Simulation summary

[DFT-r2SCAN] nitrogen incorporated in place of oxygen in an amorphous InGaZnO₄ network quenched at 3 kelvin per picosecond (remark: a learned potential made the glass; not checked against measurements, and a related check on crystals missed): σ[ε(+1/-1)], site-to-site = 0.23 eV, SD over sites of the (+1/-1) CTL above the VBM = 0.24 eV